First-principles data

LAK gives the neutral Mg vacancy in BrCl2LiMg (space group #11) (supercell size: 30 atoms, reference: pure elements) (remark: doubtful: it includes the strain energy of another functional's geometry) a formation energy of 7.44 eV.
DFT (PBEsol) gives a neutral Mg vacancy (10-fold site) in Ba2Mg6Ge3 (space group P31m) (33-atom cell, from the pure elements) a formation energy of 1.16 eV.
optB88-vdW gives the neutral Zr vacancy in N8TaY3Zr3 (space group #166) (supercell size: 30 atoms, reference: pure elements) (remark: doubtful: it includes the strain energy of another functional's geometry) a formation energy of 7.02 eV.
HSE06 hybrid DFT predicts that the neutral S vacancy (site 1 of 3) in HfS7SeSn3 (space group #160) (supercell size: 24 atoms, reference: pure elements) (remark: doubtful: it includes the strain energy of another functional's geometry) has a formation energy of 1.57 eV.
r2SCAN+SOC predicts that a neutral Rh-on-Ti antisite in Ti2NbRh3 (space group P4/mmm) (24-atom cell, from the pure elements) (remark: doubtful: it includes the strain energy of another functional's geometry) has a formation energy of 1.06 eV.
r2SCAN+SOC gives the neutral Ti vacancy in Bi2RhTi4 (space group #15) (supercell size: 28 atoms, reference: pure elements) (remark: doubtful: it includes the strain energy of another functional's geometry) a formation energy of 1.66 eV.
DFT (PBEsol) predicts that the neutral S vacancy (site 3 of 3) in Ge6S3SeTe2 (space group #6) (supercell size: 24 atoms, reference: pure elements) has a formation energy of 2.25 eV.
HSE06 hybrid DFT predicts that neutral Se on the S site (site 1 of 4) in S6SeSn4Te (space group #8) (supercell size: 24 atoms, reference: pure elements) has a formation energy of 0.03 eV.